Calculated properties

| Compound | Symmetry | Case | Method | Result |
|---|---|---|---|---|
| Ca6ZrSe8 | Fm-3m, #225 | at 4 GPa | PBEsol | cell volume per atom 24.4 Å3/atom |
| HgZn3Se2Te2 | P3m1 | +3% uniaxial strain along [11-20] | TPSSh | calculated band-gap energy 0.39 eV |
| bismuth orthoniobate | Cmc21, #36 | +2.25% uniaxial strain along [010], other dimensions held | r²SCAN | total energy per atom referenced to zero strain 2.533 meV atom⁻¹; uniaxial stress (+ tensile, − compressive) 2.545 GPa |
| MgHf3C | Pm-3m, #221 | - | PBEsol | ΔHf -0.34 eV atom⁻¹ |